Simulation summary

Compound; Symmetry; Theory; Result; experimental value
As4 Co1 Ni1; No. 10; PBEsol+DMFT at 600 K with a fixed double counting, paramagnetic; "PM-state E_gap (DMFT) 0.0 eV; DFT+DMFT mass enhancement factor 1.12; Sommerfeld coefficient γ per formula unit from DMFT 3.9 mJ/(mol K²); DMFT instantaneous local magnetic moment 1.339 μB; long-time μ_loc (DMFT) 0.07 μB"; -
(10-11) N1 O1 Ti3 surface; No. 161; r2SCAN; surface energy 2.23 J m-2; -
P2 Se6 Sn1; No. 146; r2SCAN+rVV10; "density 4.64 g/cm3; formation energy with respect to competing phases -49 meV per atom; cohesive energy (E_coh) 3.21 eV/atom"; -
Ba3 O6 V1; No. 2; r2SCAN; net magnetic moment μ 0.06 μB per atom; -
rock salt ZrAs; -; r2SCAN; "shear modulus G 68 GPa; elastic modulus 173 GPa"; -
(001) Be1 Ta2 surface; No. 140; r2SCAN; WF 5.01 eV; -
Tl4Sn; R-3m; r2SCAN+rVV10; ΔHf 0.04 eV/atom; -
cubic spinel Zn₂GeO₄; -; HSE06; theoretical smallest direct band-gap energy Eg,dir 3.47 eV; Zn2GeO4 (R-3): band gap 4.68 eV